| crystal | case | theory | remark | solution energy referenced to bulk Cu [eV] | solution energy relative to an isolated Cu atom [eV] |
|---|---|---|---|---|---|
| single Cu impurity atom in amorphous BN with sp² bonding | charge state +1, EF at midgap, averaged over the lowest-energy site of each cell | PBEsol on r²SCAN geometries | not checked against measurements; the glass is a bond-switching model; the guest binds to a flaw of the glass in some cells; the glass settled further in some cells | 0.63 | -3.44 |